Calculated properties

EuB2O3F2 (space group Pnc2) was studied in r²SCAN+U, with Eu²⁺ and U = 5 eV, where its energy position of the first unoccupied 4f state from r²SCAN+U equals 13.5 eV and its position of the highest occupied 4f level (r2SCAN+U) equals 2.7 eV.

Within r²SCAN, lanthanum iron antimonide (La3FeSb6) (space group C222) is found to have an E_form of -0.9 eV atom⁻¹.

Within PBE, Tl4SnTe2Se (space group I4/mcm) is found to have an E_form of -0.3 eV atom⁻¹.

hafnium nickel boride (Hf3NiB2) (space group Amm2) was studied in PBE, where its E_form equals -0.6 eV atom⁻¹.

Within r²SCAN, EuNbO4 (space group C2/c) is found to have an E_form of -3.2 eV atom⁻¹.

Within r²SCAN, cadmium scandium indium sulfide (CdScInS4) (space group Imma) is found to have an E_form of -1.3 eV atom⁻¹.

Within r²SCAN, sodium calcium gallium hydride (NaCaGaH6) (space group F-43m) is found to have a volume per atom of 10 Å^3/atom.

rammelsbergite (NiAs2) (space group Pnnm) was studied in PBE, where its bulk modulus K equals 114 GPa.